Simulation summary

Crystal; Symmetry; System; Method; Result
tetragonal Zr2Ir (101) surface; I4/mcm; 4.3 Å film; r2SCAN meta-GGA; surface energy 1.80 J/m²
tetragonal InAg6Al; P4/mmm; -; TPSS; volume 17.4 Å³ per atom
tetragonal Ti5MoN6; I4/mmm; -; MACE-MPA-0 (machine-learned potential); "shear modulus (Hill average) 116.3 GPa; Young's modulus (Hill average) 296.4 GPa; highest zone-centre vibration of the computed cell 634.0 cm⁻¹; energy of mixing from MoN and TiN in the Pm-3m structure -39.27 meV/atom; Poisson's ratio (Hill average) 0.274; longitudinal speed of sound in a polycrystal 8.686 km/s"
Ni (nickel); -; substitutional Be, 1 in 27; OFR2; "density of states within about 0.4 eV of the Fermi level 1.326 states/eV per atom; spin polarisation near the Fermi level -62.96 %; net spin moment of the cell 14.98 μB; largest spin moment on one atom 0.620 μB"